Calculated properties

- NbTiMoS6 (space group P3m1), +1% biaxial strain in the (0001) plane: MS-PBEl calculated band gap 0.0 eV
- tetragonal scheelite BiVO4 (space group I41/a): r2SCAN+SOC calculated band gap 2.3 eV